First-principles data

Crystal; Space group; Method; Result
Lu6CoBr10; P-1, #2; r2SCAN+rVV10; "minimum Lu–Co interatomic distance 2.44 Å; minimum Lu–Br interatomic distance 2.73 Å"
Hf2FeNiIr2Al2; P-4m2; r²SCAN; "minimum Fe–Al interatomic distance 2.66 Å; minimum Ir–Al interatomic distance 2.66 Å; minimum Hf–Fe interatomic distance 2.68 Å; minimum Hf–Ir interatomic distance 2.68 Å; minimum Hf–Ni interatomic distance 2.68 Å"